{"compound": "TiC", "space_group": "Fm-3m", "system": "Ga_{i} diffusion", "method": "r²SCAN", "net atomic charge of Ga from Bader analysis, lowest-energy state [e]": -0.28, "Ga magnetic moment in the lowest-energy configuration [μB]": 0, "relaxation volume Ω_rel of the lowest-energy state [Å^3]": 18.7, "nearest gallium-carbon separation in the lowest-energy state [Å]": 2.01, "nearest gallium-titanium separation in the lowest-energy state [Å]": 2.36}
{"compound": "zinc-blende GeSi", "system": "Ir atom occupying a Ge lattice site, ordered structure, neutral charge state with 1 unpaired electron", "method": "PBEsol (partly with r2SCAN force constants) + T-matrix and Boltzmann transport", "remark": "the same calculation in r2SCAN missed its lab check; leaves out scattering by the defect's spin or reorientation; rough, as it's largely extrapolated to long waves; from a small supercell, whose images affect the defect strongly; the real, disordered material conducts heat much less well", "lattice part of the thermal conductivity at 300 K with 1 × 10²¹ defects per cm³ [W/m·K]": 10.2}
{"compound": "aqueous cleavage of the Si-O bond of Si(OH)2-O in the ring Si(OH)2O(SiH2O)3 (a cluster model of SiO2) by HF with H3PO4", "system": "associative mechanism, 3 additional explicit waters, preformed etchant complex at 1 mol/L", "method": "PBE0-D3(BJ)/SMD//B3LYP-D4", "remark": "this method missed its lab check", "ΔG of the reactant complex vs. separated reactants (25 °C) [kJ/mol]": 13.8, "G(TS1) − G(separated reactants) for Si–F bond formation with H transfer at 25 °C [kJ/mol]": 59.9, "relative Gibbs energy of the intermediate adduct (25 °C, separated reactants taken as zero) [kJ/mol]": 44.4, "G_rel of the product complex (25 °C, reference: infinitely separated reactants) [kJ/mol]": 7.5}
{"compound": "diamond cubic Si", "space_group": "Fd-3m", "system": "Ga on Si's site next to S on Si's site, charge 0, spin 1/2, about C3v symmetry, nucleus: Si with 4 Si at 2.36 Å, 5.88 Å from the atom with the most spin, mean of 3 alike", "method": "DD-PBE0 on HSE06 geometries", "remark": "probably depends on the cell's size", "∫(ρ↑ − ρ↓) dV over the atom's Voronoi cell [electrons]": 0.005}
{"compound": "ZB GaAs", "system": "Si-O pair (Si_{Ga}–O_{As}), charge +1, spin 1/2, about C1 symmetry, nucleus: As with 4 Ga at 2.44 to 2.46 Å, 2.46 Å from the atom with the most spin", "method": "PBEsol on HSE06 geometries", "remark": "this charge is never the stable one; the isotropic part lacks core polarization; in a test radical the isotropic part was over 25% off the all-electron value", "A_iso(⁷⁵As) [MHz]": 59.3, "axial hyperfine interaction parameter b for ⁷⁵As (where A∥ = a + 2b) [MHz]": 13.9}
{"compound": "amorphous HfO2 with a surface OH density of 6.7 nm⁻²", "system": "surface Hf atom (bonded to 6 O, and to N of the adsorbate; 3.2 Å below the adsorbate-free surface's top heavy atom) beside intact adsorbed SiH2(NMe2)2, adsorbed at an areal density of 0.84/nm²", "method": "r2SCAN on r2SCAN+rVV10 geometries", "remark": "one small patch, and a learned potential made the glass", "ground-state Bader charge of Hf [e]": 2.62, "atoms-in-molecules (AIM) charge on Hf with the core vacancy present and its charge counted [e]": 2.75}
{"compound": "amorphous Ga2O3", "system": "O atom (bonded to 3 Ga; 3.83 Å from the defect) at interstitial H (charge -1; as a hydroxyl; nearest metals Ga at 2.4 Å, Ga at 2.4 Å, Ga at 2.5 Å, Ga at 3.0 Å and Ga at 3.2 Å)", "method": "r²SCAN", "remark": "such values missed their lab check; a learned potential made the glass; metals trap two of the electrons", "¹⁷O QCC (C_Q) [MHz]": 6.30, "asymmetry η_Q of the quadrupole coupling tensor": 0.10}
{"compound": "Ti", "space_group": "P6_3/mmc", "system": "P in an interstitial position, at 1 bar P2, assuming no compound formation", "method": "PBEsol on rescaled r2SCAN geometries", "remark": "not checked against measurements; beyond the dilute limit, so only a formal value", "log10 of the equilibrium concentration of dissolved P in atoms per host atom at 100 °C": 23.2, "log10 of the equilibrium concentration of dissolved P in atoms per host atom at 400 °C": 10.7, "log10 of the equilibrium concentration of dissolved P in atoms per host atom at 800 °C": 4.9}
{"compound": "thermal ALD of Ni on Ni(111) from Ni(tmeda)Cl2, then CH3CH2I, then H2", "system": "doses: 10 Pa for 2 s then 100 Pa for 10 s then 100 Pa for 10 s, with 5 s purges, tmeda: tetramethylethylenediamine", "method": "a mean-field microkinetic model on RPBE//rev-vdW-DF2 (worse than guessing on published processes)", "remark": "this model missed its lab check; the model has no sink for the precursor's carbon, so any that stays limits growth; the precursor may be bound too weakly, as this method favours another spin; no growth of Ni, with solid C favoured; that may be false, as this functional puts deposition too far uphill", "net Ni loading per cycle at T = 100 °C [atoms/nm²]": 0.00, "net Ni loading per cycle at T = 200 °C [atoms/nm²]": 0.00}
{"compound": "amorphous ternary oxide containing indium and gallium in a mole ratio of 1 to 1", "system": "O atom (bonded to 2 In and 1 Ga; 2.43 Å from the defect) at an O vacancy with one H 2.4 Å away (charge -1; as H on metal; the missing O was bonded to 1 In and 2 Ga; the metals nearest to the vacant site are Ga at 1.3 Å, In at 1.9 Å, Ga at 2.2 Å, Ga at 3.6 Å and In at 3.6 Å)", "method": "r²SCAN", "remark": "not checked against measurements; a learned potential made the glass; metals trap two of the electrons, and in HSE06 such forms are almost never as stable as charge +1; without the cell's charged background, about 0.2 eV higher per unit of positive charge; with the core hole its sign may differ", "O 1s BE shift (initial state only) vs. mean O BE of the defect-free film [eV]": -0.11, "O 1s binding energy shift in the initial-state approximation, relative to the same atom without the defect [eV]": -0.24}
{"compound": "gaseous Hf(vinyl)(NMe2)3", "system": "name: tris(dimethylamido)(vinyl)hafnium", "method": "r2SCAN-D4//ωB97X-D3(BJ)", "remark": "not checked against measurements; the ion is at best metastable", "adiabatic EA [eV]": -0.15, "VDE (anion) [eV]": 0.42}
{"compound": "bare cubic TaN(100), distorted", "system": "N atom (in C6H18N3Sn; bonded to 2 C and Sn) of reacted Sn(NMe2)4 (split into C6H18N3Sn (on Ta) and C2H6N (on Ta)), coverage 0.65 per nm²", "method": "r2SCAN ΔSCF on r2SCAN+rVV10 geometries", "remark": "its lab check passed, but had no case like this; the thin slab distorts; the surface is metastable, as it has a lower form; the slab is probably too thin, so it may be 0.4 eV off; other products may be lower; the hole is probably overscreened in this small cell", "E_B(N 1s) (E_F = 0, calibrated to one experimental line) [eV]": 398.84, "N 1s core-level shift with respect to the substrate line [eV]": 0.41, "final-state (screening) contribution to the N 1s binding energy shift from the substrate line [eV]": 1.59}
{"compound": "clean Cu(111) surface", "system": "intact adsorbed trimethyl(pyrrolidino)silane, adsorbed at an areal density of 0.67/nm²", "method": "r2SCAN on r2SCAN+rVV10 geometries", "work function after adsorption [eV]": 3.89}
{"compound": "product complex of the gas-phase protolysis TaCp(CO)4 + HCl → TaCl(CO)4 + CpH", "system": "singlet spin state", "method": "ωB97M-V//ωB97X-D3(BJ)", "remark": "not checked against measurements", "relative enthalpy at 298 K (vs. separated reactants) [kJ/mol]": 1.7}
{"compound": "hexagonal BN", "system": "B antisite on the N site, spin state with total moment 1 μB for defect charge -1 and 0 μB for defect charge -2", "method": "r²SCAN", "remark": "this method missed its lab check", "(−1/−2) CTL above the VBM [eV]": 4.08, "(−1/−2) CTL below the CBM [eV]": 0.70}
{"compound": "Ru(0001), with a quarter layer of O in hcp hollows (2×2)", "system": "C atom (bonded to 3 H and Al) of intact adsorbed AlMeCl2, coverage 0.99 per nm²", "method": "r2SCAN on r2SCAN+rVV10 geometries", "ground-state Bader charge of C [e]": -0.76}
{"compound": "baddeleyite (ZrO2)", "system": "Nb-Ca pair (Nb_{Zr}–Ca_{Zr}), global-minimum configuration found for each charge state", "method": "r²SCAN", "remark": "not checked against measurements", "relaxation volume at charge -1, Fermi level at the top of the valence band [Å^3]": 4.0, "relaxation volume (charge state -1, electron reservoir at the CBM) [Å^3]": 3.9, "biaxial strain coefficient of the formation energy ((001) plane, tensile strain positive) in charge state -1, Fermi energy at the valence-band maximum [meV/%]": -79, "dE_f/dε (uniaxial stress ∥ [100], tensile ε > 0, q = -1, E_F = E_VBM) [meV/%]": -56}
{"compound": "α-PbO2-type TiO2 with 4 P for Ti and 1 Ti vacancy in 16 formula units", "system": "lowest arrangement found, stress-free", "method": "HSE06 on r2SCAN+rVV10 geometries", "remark": "the same calculation in r2SCAN+rVV10 missed its lab check; the rutile cell can't hold a distortion that may lower it; the α-PbO2-type cell is partly reconstructed; these methods wrongly put other TiO2 phases below rutile; the α-PbO2-type cell's phonons weren't tested", "energy difference ΔE relative to the rutile structure [meV per formula unit]": -43.9}
{"compound": "PtAl2", "space_group": "Fm-3m", "system": "Be atom occupying a Pt lattice site", "method": "optB86b-vdW on r2SCAN geometries", "remark": "not checked against measurements", "Be impurity formation energy, referenced to bulk Be and bulk Pt [eV]": 2.66}
{"compound": "rutile SnO2", "space_group": "P42/mnm", "system": "C on O's site, net spin 0 μB at charge +4 and 1 μB at charge +3, in a metastable form at charge +3", "method": "HISS", "remark": "it has rearranged away from the named sites; one charge is never the lowest (negative U); the same atoms are lower as another defect; an unsure charge correction; from an extrapolated curve; such barriers missed their lab check, and real ones can be far lower", "height of the crossing point above the initial-state minimum in the configuration coordinate diagram, electron capture at q = +4 [eV]": 0.00, "Marcus activation energy for electron capture by the defect in charge state +4 [eV]": 0.01, "Marcus barrier for valence-band hole capture by the +3 charge state [eV]": 0.97}
{"compound": "a-InGaZnO (In:Ga:Zn = 1:4:1)", "system": "Zn atom (with a share of the trapped electrons; neighbours O at 1.95, 1.98 and 2.02 Å; nearest metal In at 2.63 Å; 2.2 Å from the defect) at an O vacancy holding one H (charge -1; as H on metal; the missing O was bonded to 1 In, 1 Ga and 1 Zn; nearest metals Ga at 1.7 Å, In at 2.0 Å, Zn at 2.2 Å, Ga at 3.2 Å and Ga at 3.7 Å)", "method": "HSE06 on r2SCAN geometries", "remark": "such values missed their lab check; a learned potential made the glass; metals trap two of the electrons, and in HSE06 such forms are almost never as stable as charge +1; the sign means little, as η is near 1", "⁶⁷Zn quadrupolar coupling constant C_Q [MHz]": 25.1, "asymmetry η_Q of the quadrupole coupling tensor": 0.97}
{"compound": "gaseous WOBr", "system": "name: bromooxotungsten", "method": "G0W0@ωB97X-D3(BJ)//ωB97X-D3(BJ)", "remark": "not checked against measurements", "binding energy of occupied level 13, counted from the highest, with levels of like energy grouped [eV]": 28.6}
{"compound": "WSi2", "system": "[1-10] step on the (110) surface, C11b type, unreconstructed surface, single-layer step", "method": "PBEsol", "remark": "the same calculation in r2SCAN+rVV10 missed its lab check; not converged with the slab's thickness or the k-mesh; the unreconstructed terrace may be unstable against steps", "step formation energy β per unit length extrapolated to infinite terrace width from 7.8–15.6 Å wide terraces [meV/Å]": -18.5}
{"compound": "a-InGaZnO (In:Ga:Zn = 3:1:2)", "system": "O atom (bonded to 2 In and 1 Ga; to 2 In, 1 Ga and 1 Zn without the defect; 2.37 Å from the defect) at an O vacancy (charge +2; the missing O was bonded to 2 In and 1 Zn; nearest metals Zn at 2.2 Å, In at 2.3 Å, In at 2.4 Å, Zn at 2.7 Å and In at 3.0 Å)", "method": "LAK on r2SCAN geometries", "remark": "such values missed their lab check; a learned potential made the glass; includes a lasting rearrangement of the glass", "¹⁷O QCC (C_Q) [MHz]": 6.24}
{"compound": "H3O⁺-mediated hydrolytic rupture of the Hf–N bond of the oxidized hafnium nitride surface model Hf(OH)3-NH2 in aqueous acid", "system": "extra explicit H2O: 3, etchant: 1 mol/L, reaction type: hydrolysis", "method": "ωB97M-V/SMD//B3LYP-D4", "remark": "this method missed its lab check; includes the metal's uptake of water; the metal may hold too few waters", "electronic complexation energy (reactant complex minus separated reactants) [kJ/mol]": -220.6, "relative electronic energy of the Hf–N cleavage transition state (separated reactants as zero) [kJ/mol]": -179.3, "product complex (PC) electronic energy relative to infinitely separated reactants [kJ/mol]": -227.8}
{"compound": "the reaction Ti(CH3)2Cp2(g) + 10 SiH2Cl2(g) → TiSi(s) + CpH(g) + 2 SiHCl3(g) + 7 SiCl2(g) + 7 CH4(g)", "method": "ωB97M(2) with measured sublimation enthalpies and rev-vdW-DF2's formation energy of the solid", "remark": "the same calculation in ωB97M-V missed its lab check", "enthalpy of reaction at 298 K [eV]": 4.02}
{"compound": "wurtzite GaN", "system": "vacancy-Mn pair (v_{Ga}–Mn_{Ga}), global-minimum configuration found for each charge state", "method": "DD-r2SCAN", "remark": "the spin is unsure; not checked against measurements", "min eig(P_ij), elastic dipole tensor, q = +1, E_F − E_VBM = 0 (positive for expansion) [eV]": -2.0, "middle eigenvalue of the elastic dipole tensor, charge state +1, E_F at the valence band maximum (positive for lattice expansion) [eV]": 1.5, "largest principal value of the elastic dipole tensor in charge state +1 with the Fermi level at the VBM (positive for lattice expansion) [eV]": 5.9}
{"compound": "Rh(acac)(CO)2 adsorbed on Zn-precovered Rh(111) (15.9 Zn/nm²)", "system": "1.57 nm² cell, acac: acetylacetonate", "method": "r2SCAN+rVV10//rev-vdW-DF2", "remark": "the same calculation in rev-vdW-DF2 missed its lab check on clean surfaces; the slab's lower magnetic state isn't used; it binds differently on the clean surface", "adsorption energy relative to that on the clean surface (positive = destabilized) [eV]": 2.81}
{"compound": "TiO2 termination of the clean tetragonal SrTiO3(001) surface", "system": "etch step CH2F2(g) → CH2F (on 1 O and 1 Ti) + F (on 1 Ti) (CH2F2 breaking its C-F bond), 1.21 nm² supercell", "method": "transition-state theory on r2SCAN+rVV10", "remark": "not checked against measurements", "log10 of the pseudo-first-order rate constant in s⁻¹ per free site, from the gas at 1 Torr and 25 °C": -10.2, "log10 of the pseudo-first-order rate constant in s⁻¹ per free site, from the gas at 1 Torr and 250 °C": -5.4, "log10 of the pseudo-first-order rate constant in s⁻¹ per free site, from the gas at 1 Torr and 600 °C": -2.6, "log10 of the unimolecular rate constant in s⁻¹ at 25 °C, adsorbed state to transition state": -9.3, "log10 of the unimolecular rate constant in s⁻¹ at 250 °C, adsorbed state to transition state": 0.0, "log10 of the unimolecular rate constant in s⁻¹ at 600 °C, adsorbed state to transition state": 5.0}
{"compound": "O vacancy in the vicinity of the a-SiO2/a-Al2O3 interface", "system": "1.2 Å from interface 1 on the amorphous Al2O3 side", "method": "TASK", "remark": "one site in one model; shallow levels aren't counted; the defect moves or rebonds away from this site; includes a wider rearrangement of the stack; a lower structure may be missing", "equilibrium charge state at E_F = E_C in a-Al2O3 [e]": -2}
{"compound": "clean α-quartz SiO2(0001) with siloxane-bridge termination", "system": "etch step (*O)2SiF2 + HCl(g) → (*O)SiClF2 + *OH (HCl breaking the Si-O back bond; once the site has reacted with 2 HF), cell area 1.44 nm²", "method": "transition-state theory on RPBE//r2SCAN+rVV10", "remark": "r2SCAN+rVV10 missed its lab check on barriers", "common logarithm of the rate in s⁻¹ per empty site for crossing the barrier from the gas at 1 Torr and 25 °C": -22.4, "common logarithm of the rate in s⁻¹ per empty site for crossing the barrier from the gas at 1 Torr and 250 °C": -11.9, "common logarithm of the rate in s⁻¹ per empty site for crossing the barrier from the gas at 1 Torr and 600 °C": -6.1}
{"compound": "amorphous In-Ga-Zn oxide (In:Ga:Zn = 1:3:2)", "system": "Zn atom (bonded to 4 O at 1.86 to 2.01 Å), defect-free, quenched sample 6", "method": "LAK on r2SCAN geometries", "remark": "such values missed their lab check; a learned potential made the glass", "⁶⁷Zn quadrupolar coupling constant C_Q [MHz]": -23.4}